First-principles data

[LAK ΔSCF on r2SCAN geometries] amorphous InGaZnO4, In atom (neighbours O at 2.07, 2.07, 2.08, 2.19 and 2.37 Å; nearest metal In at 3.21 Å), defect-free, quenched sample 3 (remark: not checked against measurements; a learned potential made the glass): core-level In 3d binding-energy shift (relative to its element's mean in the defect-free film) = -0.23 eV